Formula & Symmetry & Case & Functional & Remark & Result \\
\hline
the reaction MoN* → Mo* + N* on Mo/N-terminated β-Mo2N(001) & - & - & optB88-vdW//rev-vdW-DF2 & the same calculation in rev-vdW-DF2 missed its lab check; the saddle has no imaginary mode on a rigid slab; the barrier may be too low, as DFT didn't follow the whole path & E$_a$ from the adsorbed reactant 1.06 eV \\
polar orthorhombic (Pca21) Hf$_{0.5}$Zr$_{0.5}$O$_2$ with Sc on 6.25% of the cation sites and compensating vacancies on 1.56% of the O sites & - & clamped to the polar phase's (111) plane at 0% biaxial strain, in its own lowest orientation, one quasi-random Hf15Zr15Sc2O63 cell & GGA-PBEsol & not checked against measurements & shortest lattice parameter of the pseudocubic cell 5.039 angstrom; pseudocubic lattice parameter b$_{pc}$, with a$_{pc}$ ≤ b$_{pc}$ ≤ c$_{pc}$ 5.067 angstrom; longest pseudocubic lattice parameter 5.230 angstrom \\
non-crystalline InGaZnO$_4$ & - & 24 Ga atoms, defect-free, quenched sample 7 & LAK on r2SCAN geometries & such values missed their lab check; a learned potential made the glass & mean absolute ⁷¹Ga quadrupolar coupling constant C_Q over all sites 14.4 MHz; average magnitude of C_Q(⁷¹Ga) for the 15 Ga atoms bonded to 4 O 13.6 MHz; average magnitude of C_Q(⁷¹Ga) for the 8 Ga atoms bonded to 5 O 16.1 MHz \\
hydrogen-transfer step HCOOH* + Me-amd* → HCOO* + HMe-amd* over Ru(0001) & - & HMe-amd: N,N'-dimethylacetamidine, Me-amd: N,N'-dimethylacetamidinate & harmonic transition-state theory on RPBE//rev-vdW-DF2 & - & base-10 logarithm of the per-site forward rate constant in s⁻¹ at 200 °C and unit coverages 5.8; base-10 logarithm of the per-site forward rate constant in s⁻¹ at 300 °C and unit coverages 6.7; base-10 logarithm of the per-site forward rate constant in s⁻¹ at 400 °C and unit coverages 7.4; log10 of the reverse rate coefficient in s⁻¹ per surface site at 300 °C, for unit coverages of the reacting species 5.2 \\
amorphous SiO2 of ordinary density, built by bond switching & - & one Kr atom, at one cell's lowest site, centred 2.85 Å from the nearest atom of the undisturbed glass, closest contact Kr to O 3.00 Å & rev-vdW-DF2 on r2SCAN+rVV10 geometries & not checked against measurements; the glass is a bond-switching model & solution energy E$_{sol}$ (gas-phase reference, negative = bound) -0.06 eV \\
m-hafnium oxide & - & Hf-site W (WHf), net spin 2 μB at charge 0 and 3 μB at charge -1 & HSE06 hybrid DFT & from an extrapolated curve; such values missed their lab check & ΔE$_{rel}$ at q = -1, initial geometry q = 0 1.38 eV; Huang-Rhys parameter for charge state -1, from the relaxed geometry of charge state 0 47 \\
polar orthorhombic (Pca21) Hf$_{0.5}$Zr$_{0.5}$O$_2$ with Ca on 3.12% of the cation sites and compensating vacancies on 1.56% of the O sites & - & (001) film at -3% biaxial strain, one quasi-random Zr16Hf15CaO63 cell, uniform polarization reversal with the polar and spacer layers swapping roles & r2SCAN+rVV10 & - & volume per cation at the transition state 32.31 Å3; calculated band-gap energy (at the transition state) 4.23 eV \\
silicon-I & - & Mn substitutional (MnSi), charge -1, spin 2, about Cs symmetry, nucleus: Si with 3 Si at 2.33 to 2.36 Å and 1 Mn at 2.47 Å, 2.47 Å from the atom with the most spin & HSE06 hybrid DFT & may be spin-contaminated & Voronoi atomic spin population ρ -0.219 electrons; s-projected spin magnetization within the atom's PAW sphere -0.022 electrons; integrated p spin density inside the atomic PAW sphere -0.110 electrons; d-projected spin magnetization within the atom's PAW sphere 0.007 electrons \\
amorphous Al$_2$O$_3$ bearing 7.2 OH per nm², with adsorbed NO & - & coverage 0.90 per nm², intact & r2SCAN+rVV10 & not checked against measurements; one small patch, and a learned potential made the glass; the surface is metastable, as it has a lower form & adsorption energy E$_{ads}$ (negative = exothermic) -0.40 eV \\
Cu$_2$O(100) (native Cu oxide model, 5.6 bridging OH/nm²) vs. a-SiO$_2$ (4.1 OH/nm²) & - & initial uptake of bis(2,4-dimethylpentadienyl)ruthenium with no inhibitor, precursor at 10 Pa & transition-state theory on optB88-vdW//r2SCAN+rVV10 (no better than guessing on published processes) & r2SCAN+rVV10 missed its lab check on sticking probabilities; first steps on ideal surfaces, not a film's selectivity; one patch of a glass that a learned potential made; the slab has a lower form; this approach missed its lab check on selectivity; uptake on SiO2 is rough; uptake on oxidised Cu may be too low & log10(rate on oxidised Cu / rate on SiO$_2$) at 250 °C -1.3; log10(rate on oxidised Cu / rate on SiO$_2$) at 350 °C -1.4 \\
Ge(100)-(2×1), with one H on each dimer atom & - & etch step (*Ge)2(*GeH)GeH + MeOH(g) → (*Ge)2(*GeH)Ge(OCH3) + H2(g) (MeOH replacing H), 1.28 nm² cell & transition-state theory on HSE06-D3(BJ)//r2SCAN+rVV10 & r2SCAN+rVV10 missed its lab check on barriers & log₁₀[r(1 Torr, 25 °C)/s⁻¹] for reaction from the gas phase (r per free site) -21.7; log₁₀[r(1 Torr, 250 °C)/s⁻¹] for reaction from the gas phase (r per free site) -11.6; log₁₀[r(1 Torr, 600 °C)/s⁻¹] for reaction from the gas phase (r per free site) -6.0; log base 10 of the per-second reaction rate constant of the adsorbed species at 25 °C -16.4; log base 10 of the per-second reaction rate constant of the adsorbed species at 250 °C -4.5; log base 10 of the per-second reaction rate constant of the adsorbed species at 600 °C 1.8 \\
NH$_2$ adlayer on Si-terminated TaSi$_2$(10$\bar{1}$2) & - & 1.53 nm² cell & r2SCAN+rVV10//rev-vdW-DF2 & not checked against measurements & ΔE$_f$ per adsorbate at 0.7 nm^-2 vs. NH$_3$(g) and H$_2$(g), mean -1.36 eV; ΔE$_f$ per adsorbate at 2.0 nm^-2 vs. NH$_3$(g) and H$_2$(g), mean -1.31 eV; ΔE$_f$ per adsorbate at 3.9 nm^-2 vs. NH$_3$(g) and H$_2$(g), mean -1.12 eV \\
non-crystalline In–Ga–Zn oxide with [In]:[Ga]:[Zn] = 1:2:1 & - & O atom (bonded to 2 In and 2 Ga; 3.11 Å from the defect) at interstitial H (charge -1; as a hydroxyl; nearest metals Ga at 2.5 Å, Ga at 2.6 Å, Ga at 2.6 Å, Ga at 2.6 Å and In at 2.6 Å) & HSE06 on r2SCAN geometries & such values missed their lab check; a learned potential made the glass; metals trap two of the electrons, and in HSE06 such forms are almost never as stable as charge +1 & C_Q (e²qQ/h) of ¹⁷O 1.78 MHz \\
amorphous organosilicate dielectric (SiCOH) containing one -CH3 group per silicon atom (simulated as Si$_{22}$C$_{22}$O$_{33}$H$_{66}$) & - & reaction Si-CH3 + H2O → Si-OH + CH4 of one molecule with one Si-CH3 bond, at the bond with the lowest transition state found & PBE0-D3(BJ) on r2SCAN+rVV10 geometries & barely checked against measurements; the glass is a bond-switching model; probably about 0.2 eV too low, to judge by coupled cluster on molecules & reaction barrier measured from the molecule's most stable state beside the bond 1.97 eV \\
HF-assisted hydrolysis of the Si–H bond of the silicon cluster model SiH(SiH$_3$)$_2$-H in aqueous solution & - & 3 further explicit waters, etchant at 1 mol/L, associative path & PBE0-D3(BJ)/SMD//B3LYP-D4 & this method missed its lab check; in ωB97M-V/SMD it lies below a neighboring minimum, so is no barrier from that side & Gibbs free energy of TS2 (Si–H bond cleavage with H transfer) relative to the separated reactants at 25 °C 112.7 kJ mol⁻¹ \\
polar orthorhombic (Pca21) ZrO$_2$ with Y on 6.25% of the cation sites and compensating vacancies on 1.56% of the O sites & - & (001) film at +2% biaxial strain, one quasi-random Zr30Y2O63 cell, uniform polarization reversal with oxygen crossing the cation planes, through Pbcm & r2SCAN+rVV10 & not checked against measurements & ΔE$_{sw}$ (switching barrier) 140.0 meV per formula unit; total energy change on polarization reversal with the dopant configuration frozen 3.1 meV per formula unit; half the switched polarization along c 69.3 μC/cm² \\
B–Na pair (neutral atoms, isolated) & - & lowest electronic state found, relative to the separate atoms & scalar-relativistic ωB97M-V & not checked against measurements & interatomic potential energy U(r) at r = 0.05 Å 11365.1 eV; interatomic potential energy U(r) at r = 0.07 Å 7280.7 eV; interatomic potential energy U(r) at r = 0.1 Å 4361.5 eV; interatomic potential energy U(r) at r = 0.125 Å 3070.2 eV; interatomic potential energy U(r) at r = 0.15 Å 2257.7 eV; interatomic potential energy U(r) at r = 0.2 Å 1343.9 eV \\
single Sn-for-Mo substitution in the uppermost atomic plane of Mo(100) & - & - & RPBE on rescaled rev-vdW-DF2 geometries & the same calculation in rev-vdW-DF2 missed its lab check on pure metals & Sn-for-Mo substitution energy vs. α-Sn(s) and Mo(s) -1.78 eV; impurity segregation energy, E(this site) − E(same site type 4.6 Å deep) -2.93 eV \\
MoSi2 & I4/mmm & dissolved Ti, rich limits set by the pure elements or spontaneous vacancies, ignoring other compounds & optB86b-vdW on r2SCAN geometries & not checked against measurements; may not be converged with the cell's size; this route is in doubt & equilibrium activation energy for diffusion by the interstitial mechanism, relative to its most stable site (Mo-rich limit) 6.39 eV; equilibrium activation energy for diffusion by the interstitial mechanism, relative to its most stable site (Si-rich limit) 7.67 eV \\
β-Si$_3$N$_4$(0001) (6.0 NH$_2$/nm², 6.0 NH/nm²) & - & O atom (in C5HF6O2, which has no bond to the surface; bonded to C; accepting an H bond from N; one of 2 alike) of reacted hexafluoroacetylacetone (enol) (split into C5HF6O2 (with no bond to the surface) and H (on N)), coverage 0.67 per nm² & r2SCAN ΔSCF on r2SCAN+rVV10 geometries & not checked against measurements; other products may be lower & core-level O 1s binding-energy shift (relative to O bonded to C in gaseous Hhfac) -3.77 eV; initial-state part of the O 1s shift (relative to O bonded to C in gaseous Hhfac) -2.64 eV; final-state (screening) part of the O 1s shift (relative to O bonded to C in gaseous Hhfac) -1.13 eV \\
clean GaP(110) & - & reaction Mg(C5H5)2(g) → MgC5H5* + C5H5* (dissociative adsorption; MgC5H5 goes to the Ga atom and C5H5 to the P atom) at two top atoms that surface each other across a trough (bare Ga and bare P), 1.25 nm² cell & r2SCAN+rVV10 & - & Mg-Ga distance in the product between the atoms that were meant to bond 3.17 Å; C-P internuclear distance across the new bond in the optimized product structure 1.94 angstrom \\
wurtzite Al0.67Sc0.33N with Y on 8.33% of the cation sites & - & (0001) film at -3% biaxial strain, one quasi-random Al28Sc16Y4N48 cell & GGA-PBEsol & the same calculation in HSE06 missed its lab check & calculated band-gap energy (counting any defect levels) 3.10 eV \\
SiClI$_3$ on MnP-type RhSi(011), Si-terminated, in the b < a < c axis setting & - & - & r2SCAN+rVV10//rev-vdW-DF2 & the same calculation in rev-vdW-DF2 missed its lab check; some starts fell apart, so it may be short-lived & E$_{ads}$ (negative if bound) -0.96 eV; formation energy w.r.t. HCl(g) + SiH$_4$(g) + HI(g) + H$_2$(g) -3.82 eV \\
dissociative electron attachment to gas-phase AsOCl$_3$ yielding O⁻ and AsCl$_3$ & - & - & B2GP-PLYP-D3(BJ)//ωB97X-D3(BJ) & not checked against measurements & thermodynamic energy threshold E$_{thr}$ at 0 K 1.60 eV \\